{"compound": "ordered Sc₀.₇₅In₀.₂₅N", "space_group": "Pmmm", "system": "neutral lithium interstitial (Liᵢ), 32-atom supercell, elemental reference states", "method": "r²SCAN", "energy of formation [eV]": 2.73}
{"compound": "rutile-type ZrO₂", "method": "LDA", "remark": "doubtful: it includes the strain energy of another functional's geometry", "formation energy [eV per atom]": -3.77, "expt.": "ZrO2 (baddeleyite, P21/c): formation enthalpy -258.2 kcal/mol"}
{"compound": "rock-salt AgCl", "space_group": "Fm-3m", "system": "I substituting for Cl, 1 in 16", "method": "PET-MAD-S 1.6+D3(BJ) (machine-learned potential)", "substitutional energy [eV]": 0.51}
{"compound": "Ta₂O₅", "space_group": "Pmmn", "system": "(010)-oriented surface, 6.5 Å thick film", "method": "MACE-MPA-0 (machine-learned potential)", "surface formation energy [J/m2]": 0.70}
{"compound": "ordered In₀.₈Al₀.₁Ga₀.₁P₀.₂As₀.₈", "space_group": "Pm", "method": "GGA-PBEsol", "remark": "doubtful: it includes the strain energy of another functional's geometry", "In₄AlPAs₄–In₄GaPAs₄ mixing energy (R3m endmembers as reference) [meV/atom]": 0.505}
{"compound": "Zn₂MgO₃", "space_group": "P3m1", "system": "nickel replacing zinc (Ni(Zn)) (site 1 of 4), substitution level 1/12", "method": "GGA-PBEsol", "remark": "doubtful: the moment doesn't fit the electron count, so bands are partly filled on this k-mesh", "net magnetic moment of the simulation cell (spin only) [Bohr magnetons]": 2.126, "maximum local spin moment [Bohr magnetons]": 1.555}
{"compound": "Mo2SSe2Te", "space_group": "P3m1", "system": "neutral F interstitial, 24-atom cell", "method": "r2SCAN+D3(BJ)", "greatest distance moved by any host atom [Å]": 0.327}
{"compound": "NbTaO₅", "space_group": "P2/m", "method": "GGA-PBE", "lattice parameter a [Å]": 3.861, "b-axis length [Å]": 7.770, "cell length c [Å]": 6.849}
{"compound": "AlYO₃", "space_group": "R32", "system": "neutral yttrium self-interstitial (Yᵢ), 40 atoms per supercell", "method": "r2SCAN+D3(BJ)-ATM", "net magnetic moment of the simulation cell (spin only) [Bohr magnetons]": 1, "maximum local spin moment [Bohr magnetons]": 0.132}
{"compound": "ordered Ga₀.₇₅Al₀.₂₅N", "space_group": "P3m1", "system": "phosphorus replacing nitrogen (P(N)) (site 1 of 4), substitution level 1/16", "method": "PBE+D3(BJ)", "remark": "doubtful: it includes the strain energy of another functional's geometry", "substitutional energy [eV]": 2.80}
{"compound": "ordered W₀.₅Mo₀.₅Si₂", "space_group": "Cmme", "method": "r²SCAN", "average DOS within approximately ±0.4 eV of the Fermi level [states/eV per atom]": 0.096}
{"compound": "PtSnSe₄", "space_group": "P2/m", "system": "zirconium replacing tin (Zr(Sn)), substitution level 1/4", "method": "r2SCAN+D3(BJ)", "average DOS within approximately ±0.4 eV of the Fermi level [states/eV per atom]": 0.063}
{"compound": "Al₂W₃Ti₃C₄", "space_group": "P3̄m1", "system": "hafnium replacing tungsten (Hf(W)) (3-fold site), 11.1% Hf doping", "method": "r²SCAN", "average DOS within approximately ±0.4 eV of the Fermi level [states/eV per atom]": 0.362}
{"compound": "Al2Ga2P3As", "space_group": "Amm2", "method": "GGA-PBEsol", "cell volume per atom [Å^3/atom]": 20.9}
{"compound": "ordered Zn₀.₂₅Cd₀.₇₅Se", "space_group": "P4̄3m", "system": "neutral hydrogen interstitial (Hᵢ), 32-atom supercell, elemental reference states", "method": "r²SCAN", "energy of formation [eV]": 2.13}
{"compound": "In₅Ag₄Sn₃", "space_group": "Cm", "method": "r²SCAN", "D_calc [g/cc]": 8.263, "nearest-neighbor distance averaged over all atoms [Å]": 2.933, "lattice parameter a [Å]": 9.871, "b-axis length [Å]": 5.705, "cell length c [Å]": 9.719, "angle β between the conventional lattice vectors a and c [°]": 90.08}